LDA gives a V_S^{0} center in tetragonal In2Ba3O4S2 [I4/mmm] (simulation box of 33 atoms) (remark: doubtful) a total magnetic moment per cell of 0.124 Bohr magnetons and a maximum local spin moment of 0.048 Bohr magnetons. r2SCAN gives a P_O center (next to 1 Ti) in monoclinic Ti2K2O5 [C2/m] (1 out of 20) a total magnetic moment per cell of 1 Bohr magnetons and a maximum local spin moment of 0.453 Bohr magnetons. HSE06 predicts that a V_Co^{0} center in monoclinic Ni6CoMn [C2/m] (simulation box of 32 atoms) (remark: doubtful: the cells may be in different spin or electronic states, so their differences needn't come from the stated change) has a total magnetic moment per cell of 40.73 Bohr magnetons. PBEsol predicts that an Au_Y center (site 4 of 4) in rhombohedral Y4Ba3O9 [R3] (6.25% Au substitution) has a total magnetic moment per cell of 2 Bohr magnetons and a maximum local spin moment of 0.822 Bohr magnetons. r2SCAN predicts that a neutral H interstitial in La2NiZnO6 [C2/m] (40-atom cell) has a total magnetic moment per cell of 1 Bohr magnetons and a maximum local spin moment of 0.831 Bohr magnetons. r2SCAN gives In substituting for W in triclinic CuWO4 [P-1] (1 in 4) (remark: not the ground state) a total magnetic moment per cell of 3 Bohr magnetons and a maximum local spin moment of 1.012 Bohr magnetons. PBEsol predicts that a V_Li^{0} center (6-fold site) in monoclinic ordered K0.4Li0.6I [C2/m] (simulation box of 30 atoms) (remark: doubtful: the moment doesn't fit the electron count, so bands are partly filled on this k-mesh) has a total magnetic moment per cell of 0.745 Bohr magnetons and a maximum local spin moment of 0.071 Bohr magnetons. r2SCAN+rVV10 gives a neutral Te vacancy (8-fold site) in CsMnTe2 [P-1] (32-atom cell) (remark: doubtful: the moment doesn't fit the electron count, so bands are partly filled on this k-mesh) a total magnetic moment per cell of 1.587 Bohr magnetons and a maximum local spin moment of 4.364 Bohr magnetons. EV93 predicts that N substituting for O in K2LaO6I [Fm-3m] (4.17% N) has a total magnetic moment per cell of 1.004 Bohr magnetons and a maximum local spin moment of 0.484 Bohr magnetons. PBEsol predicts that a Ga_B center in rhombohedral MnB2SnO6 [R-3] (1 out of 8) has a total magnetic moment per cell of 20 Bohr magnetons and a maximum local spin moment of 4.359 Bohr magnetons. AM05 gives a V_Lu^{0} center in monoclinic BiLuO4 [C2/c] (simulation box of 24 atoms) a total magnetic moment per cell of 3 Bohr magnetons and a maximum local spin moment of 0.735 Bohr magnetons. r2SCAN+rVV10 predicts that an Al_Ga center (4-fold site) in orthorhombic Ga4FeSr [Pmma] (1 out of 16) (remark: doubtful: a label or description may not fit the structure that was computed) has a total magnetic moment per cell of 6.22 Bohr magnetons. MS0 gives a V_C^{0} center (site 2 of 3) in tetragonal SnSi5C6 [P-4m2] (simulation box of 48 atoms) (remark: doubtful) a total magnetic moment per cell of 0.250 Bohr magnetons and a maximum local spin moment of 0.026 Bohr magnetons. LDA predicts that Pd substituting for Al in AlN [Fm-3m] (1 in 27) has a total magnetic moment per cell of 0.999 Bohr magnetons and a maximum local spin moment of 0.484 Bohr magnetons. TASK predicts that a V_Ba^{0} center (6-fold site) in hexagonal Mg2Ba2Sb2O [P63/mmc] (simulation box of 42 atoms) (remark: doubtful: the moment doesn't fit the electron count, so bands are partly filled on this k-mesh) has a total magnetic moment per cell of 1.219 Bohr magnetons and a maximum local spin moment of 0.073 Bohr magnetons. AM05 gives a Bi_Si center in monoclinic HfCaSiO5 [C2/c] (1 out of 4) a total magnetic moment per cell of 0.999 Bohr magnetons and a maximum local spin moment of 0.221 Bohr magnetons.